α-Bi2O3 in P21/c, #14 was studied in DFT-r2SCAN, where its conduction-band effective mass equals 0.79 m_0. Within r2SCAN+U, orthorhombic Co3NiO8 in Cmc21, #36 is found to have a conduction-band effective mass of 6.10 m_0.